crystal, symmetry, method, CIE L*, "CIELAB a* (+ red, − green)", CIELAB yellow-blue coordinate b*, chroma in the CIE L*a*b* colour space
Pd2Ge, I4/mmm, r²SCAN, 81, -1, 13, 13
Li2AgBi, "F-43m, cubic", r²SCAN, 69, 3, -3, 4
Ta4CoRh, "P4/mcc, tetragonal", r²SCAN, 81, 1, 3, 3
filled skutterudite PrFe4P12, -, r²SCAN, 74, 2, 1, 2
Pd5Ag2Sb, I4/mmm, r²SCAN, 82, 1, 3, 3
YMg2Au4Sn, "R-3m, rhombohedral", r²SCAN, 84, 0.00, -2, 2
ThIrGa, "P-62m, hexagonal", r²SCAN, 75, 4, -2, 5
Ca8Mg2In, "Imm2, orthorhombic", r²SCAN, 83, 0.00, 1, 1